When Ca₂Rh in I4/mmm, tetragonal is calculated with DFT (PBEsol), the transverse acoustic velocity v_T in polycrystalline form is 2.063 km/s and the Debye temperature derived from elastic moduli is 231.3 K.

When AlBi₂FeO₆ in P4/mmm, tetragonal is calculated with DFT (PBEsol), the net spin moment is 0.13 μ_B/atom.

When Ir₃V in I4/mmm, tetragonal is calculated with PET-OMat-S (machine-learned potential), the bulk modulus K is 318 GPa.

We ran MACE-MPA-0 (machine-learned potential) on Ga₂IrSc₅ in I4/mmm, tetragonal (keeping the Ti₅IrGa₂ lattice) and found that its bulk modulus K is 181 GPa.